First-principles data

Q: What does DFT-r2SCAN give for Ta2AlC MAX phase (space group P6_3/mmc, hexagonal) (at 300 kelvin)?
A: The v_median of heat carriers along the axis of smallest κ is 2.1 km/s and the median lifetime of the phonons responsible for heat conduction along the hardest heat-flow direction is 53 ps.

Q: What does r²SCAN+rVV10 give for GeAsSe (space group Pnna) (at 600 K)?
A: The v_median of heat carriers along the axis of smallest κ is 1.2 km/s and the median lifetime of the phonons responsible for heat conduction along the hardest heat-flow direction is 24 ps.

Task: estimate the r²SCAN+rVV10 result for GdScBr6 (space group C2, monoclinic) (at 300 kelvin).
Answer: v_median of heat carriers along the axis of smallest κ 0.80 km/s and median lifetime of the phonons responsible for heat conduction along the hardest heat-flow direction 11 ps

Q: What does DFT-r2SCAN give for SrBiCuOSe2 (space group P21/m) (at 300 K)?
A: The v_median of heat carriers along the axis of smallest κ is 1.6 km/s and the median lifetime of the phonons responsible for heat conduction along the hardest heat-flow direction is 8.4 ps.

Q: What does DFT-r2SCAN give for SrCuCrS3 (space group P2_1/m, monoclinic) (at 300 kelvin)?
A: The v_median of heat carriers along the axis of smallest κ is 2.1 km/s and the median lifetime of the phonons responsible for heat conduction along the hardest heat-flow direction is 17 ps.

Task: estimate the DFT-r2SCAN result for CaGeSeO6 (space group P-31c, trigonal) (at 300 kelvin).
Answer: median velocity of phonons carrying heat along the best-conducting direction 3.2 km/s and median lifetime of the phonons responsible for heat conduction along the easiest heat-flow direction 9.7 ps

Task: estimate the DFT-r2SCAN result for PrV2O6(IO3) (space group Pbcm, orthorhombic) (at 300 kelvin).
Answer: median velocity of phonons carrying heat along the best-conducting direction 1.9 km/s and median lifetime of the phonons responsible for heat conduction along the easiest heat-flow direction 2.3 ps

Q: What does DFT-r2SCAN give for SrTb2S4 (space group Pnma, orthorhombic) (at 300 kelvin)?
A: The median velocity of phonons carrying heat along the best-conducting direction is 1.6 km/s and the median lifetime of the phonons responsible for heat conduction along the easiest heat-flow direction is 8.5 ps.